First-principles data

orthorhombic B₃AlNAs₂P [Amm2] | LDA (remark: doubtful: it includes the strain energy of another functional's geometry) | energy of mixing from B3AlNP3 and B3AlNAs3 in the Amm2 structure 31.58 meV/atom